First-principles data

| formula | case | theory | remark | O K-edge absorption threshold (taken at a cross-section of 0.25 Mb) [eV] | center of mass of the O K-edge XAS spectrum between 528 and 548 eV [eV] | 1st peak energy in O K-XANES (of 2 peaks) [eV] | energy of the 2nd of 2 peaks in the O K-edge XANES [eV] |
|---|---|---|---|---|---|---|---|
| amorphous InGaZnO4 of low density (4.75 g/cm³) | O atom (neighbours Ga at 1.85 Å (which has 4 O), Zn at 1.96 Å (4 O), In at 2.04 Å (5 O)), defect-free, quenched sample 4, 1 eV broadening, energy scale calibrated to ZnO's measured peak | r2SCAN with half a core hole | such values missed their lab check; a learned potential made the glass | 531.51 | 538.74 | 536.1 | 541.4 |